First-principles data

When Rb2KAt3 [P-3m1] is calculated with r2SCAN+rVV10 shifted to the HSE06 gap, the onset of direct absorption at 1 per μm is 3.95 eV, the calculated onset above band gap is 0.02 eV, the onset of direct absorption at 10 per μm is 4.80 eV, the direct absorption at 589 nm is 0.00 per μm and the efficiency of an ideal solar cell 0.5 μm thick by direct absorption is 0.0 %.
When YAgW2O8 [C2/m] is calculated with r2SCAN shifted to the HSE06 gap, the onset of direct absorption at 1 per μm is 4.73 eV, the calculated onset above band gap is 0.22 eV, the onset of direct absorption at 10 per μm is 5.16 eV, the direct absorption at 589 nm is 0.00 per μm and the efficiency of an ideal solar cell 0.5 μm thick by direct absorption is 0.0 %.